Calculated properties

With r²SCAN, we obtain for a Zn atom (with a share of the trapped electrons; neighbours O at 1.97, 2.09 and 2.12 Å; nearest metal In at 2.55 Å; 4.7 Å from the defect) at interstitial H (charge -1; as a hydroxyl; nearest metals In at 2.6 Å, Zn at 2.7 Å, In at 2.7 Å, Zn at 2.9 Å and Zn at 2.9 Å) in amorphous In-Zn oxide (In:Zn = 1:3) (remark: not checked against measurements; a learned potential made the glass; it may ionize in a larger cell; metals trap two of the electrons, and in HSE06 such forms are almost never as stable as charge +1; includes a lasting rearrangement of the glass; without the cell's charged background, about 0.2 eV higher per unit of positive charge; with the core hole its sign may differ) a Zn 1s XPS binding energy shift (initial-state approximation) referenced to the mean of all Zn sites in the defect-free film of 1.00 eV and an initial-state ΔBE(Zn 1s) vs. the same atom without the defect of 0.65 eV.
With r²SCAN, we obtain for a Zn atom (bonded to 4 O; 2.89 Å from the defect) at interstitial H (charge +1; as a hydroxyl; nearest metals Zn at 2.5 Å, Ga at 2.5 Å, Zn at 2.6 Å, Zn at 2.9 Å and Zn at 3.1 Å) in amorphous gallium zinc oxide with an atomic Ga:Zn ratio of 1:2 (remark: not checked against measurements; a learned potential made the glass; without the cell's charged background, about 0.2 eV higher per unit of positive charge; with the core hole its sign may differ) a Zn 1s XPS binding energy shift (initial-state approximation) referenced to the mean of all Zn sites in the defect-free film of -0.49 eV and an initial-state ΔBE(Zn 1s) vs. the same atom without the defect of 0.03 eV.